The N_{Si}–Vac_{Si} pair in diamond cubic silicon [Fd-3m, no. 227] (charge 0, spin 1/2, about Cs symmetry, nucleus: Si with 4 Si at 2.35 to 2.36 Å, 5.88 Å from the atom with the most spin) was studied in HSE06, where its net spin on the atom (in its Voronoi cell) equals 0.015 electrons, its net s spin on the atom (in its PAW sphere) equals 0.001 electrons and its net p spin on the atom (in its PAW sphere) equals 0.005 electrons.
Within r2SCAN on HSE06 geometries, interstitial Ta in β-Si3N4 [P63/m] (charge -2, spin 1/2, about C1 symmetry, nucleus: Si with 4 N at 1.71 to 1.75 Å, 3.46 Å from the atom with the most spin, mean of 2 alike) (remark: a lower, rearranged state exists) is found to have a net spin on the atom (in its Voronoi cell) of 0.003 electrons.
Within r2SCAN on HSE06 geometries, the B_{C}–B_{C} pair in 4H-silicon carbide (4H polytype, charge -1, spin 1/2, on the quasi-cubic site of C and the quasi-cubic site of C, about Cs symmetry, nucleus: Si with 3 C at 1.89 to 1.90 Å and 1 B at 1.92 Å, 1.92 Å from the atom with the most spin, mean of 2 alike) is found to have a net spin on the atom (in its Voronoi cell) of 0.001 electrons.
The Ge_{Si}–O_{i} pair in alpha-quartz silica (charge -1, spin 1/2, about C1 symmetry, nucleus: Si with 5 O at 1.64 to 1.79 Å, 1.7 Å from the atom with the most spin) was studied in PBEsol on HSE06 geometries, where its net spin on the atom (in its Voronoi cell) equals -0.010 electrons.
Co on Hf's site in monoclinic HfO2 [P21/c] (charge +1, spin 1, about C1 symmetry, nucleus: Hf with 7 O at 2.03 to 2.37 Å, 4.1 Å from the atom with the most spin) was studied in DD-PBE0 on HSE06 geometries (remark: a lower, rearranged state exists; the ground state is unsure), where its net spin on the atom (in its Voronoi cell) equals -0.008 electrons.
Within HSE06, a vacancy of N in Si2N2O [Cmc21] (charge 0, spin 1/2, about C1 symmetry, nucleus: Si with 1 O at 1.65 Å and 2 N at 1.77 Å, 2.77 Å from the atom with the most spin) (remark: a lower, rearranged state exists; the state is in doubt) is found to have a net spin on the atom (in its Voronoi cell) of 0.113 electrons, a net s spin on the atom (in its PAW sphere) of -0.006 electrons, a net p spin on the atom (in its PAW sphere) of 0.009 electrons and a net d spin on the atom (in its PAW sphere) of 0.026 electrons.